SnSiO4 (F-43m) / PBEsol / excess enthalpy over a mechanical mixture of Fd-3m SiO2 and Fd-3m SnO2: 17.34 meV atom⁻¹